Calculated properties

AgPd2Ti2, (100) slab, about 15 Å thick (on the ordered crystal's own axes), with Au for the outermost Pd by PBEsol → work function 4.04 eV
SSe3SnTi (Cm), two-dimensional crystal, 2 layers by r²SCAN+D3(BJ) (remark: doubtful) → work function 6.00 eV
(110) Ir5MgW4 surface (P4/mmm), 5.9 Å film by r²SCAN+D3(BJ) → work function 4.76 eV
(101) B2Fe3 surface (P4/mbm), 5.0 Å film by HSE06 (remark: doubtful) → work function 4.20 eV
(110) AlMoTiW surface (F-43m), 4.4 Å film by PBEsol → work function 4.58 eV
(110) AuCuInTi surface (F-43m), 9.0 Å film by PBEsol → work function 4.63 eV
(100) Ge2HfNi surface (Pmn2_1), 5.8 Å film by PBEsol → work function 4.38 eV
(101) Ta5W4Zn surface (P4/mmm), 9.5 Å film by HSE06 → work function 3.92 eV
(101) In2Ni4Sr surface (I4/mcm), 8.3 Å film by HSE06 → work function 3.35 eV
(11-20) Co3Rh2 surface (R-3m), 10.3 Å film by r2SCAN → work function 4.40 eV
Ti2NbGe6 (C222), (001) surface, 13.5 Å film by HSE06 → work function 4.16 eV
(010) Sc5SnTe5 surface (C2/m), 8.7 Å film by BEEF-vdW → work function 4.06 eV
(010) Sb2Sr surface (P2_1/m), 13.0 Å film by HSE06 → work function 3.64 eV
(100) CrP2 surface (C2/m), 3.5 Å film by r²SCAN+rVV10 → work function 4.80 eV
Co2PtSi2 (P4/mbm), (100) surface, 9.9 Å film by LDA → work function 4.98 eV
SeTa2, two-dimensional crystal by r2SCAN → work function 3.66 eV